Computed values

We ran optB88-vdW//rev-vdW-DF2 on the reaction Ru(cymene)(chd)* + O* → Ru(cyclo[CH2CHCHCHCHCH])(cymene)* + OH* on Ru(0001) precovered with 7.5 O per nm² (1.59 nm² cell, chd: 1,3-cyclohexadiene, cymene: p-cymene) (remark: the same calculation in rev-vdW-DF2 missed its lab check on clean surfaces' barriers; includes a transfer of charge that depends on the cell, and is probably overstated) and found that its activation barrier from the separately adsorbed reactants is 0.61 eV. We ran optB88-vdW//rev-vdW-DF2 on the CH2C(O)CHC(CH2)O* + O* → CH2C(O)CHC(CH)O* + OH* step on the (100) surface of Ir (remark: the same calculation in rev-vdW-DF2 missed its lab check) and found that its activation barrier from the separately adsorbed reactants is 1.18 eV. When the reaction Mo(CH2CHCH2)Cp(CO)2* + O* → MoCp(CO)2* + CH2CH(CH2)O* on Mo(321) is calculated with r2SCAN+rVV10//rev-vdW-DF2 (remark: the same calculation in rev-vdW-DF2 missed its lab check; an adsorbate's ring lies on the surface, and has nearly left its metal; the path may rise further; the barrier may be far too high, as the path may not begin at the reactant's lowest pose; only an estimate, as no saddle converged), the activation barrier from the separately adsorbed reactants is 1.93 eV. When the reaction Rh(cod)(Cp)* + O* → Rh(cyclo[CCHCHCHCH])(cod)* + OH* on Rh(100) (cod: 1,5-cyclooctadiene) is calculated with r2SCAN+rVV10//rev-vdW-DF2 (remark: the same calculation in rev-vdW-DF2 missed its lab check), the activation barrier from the separately adsorbed reactants is 0.87 eV.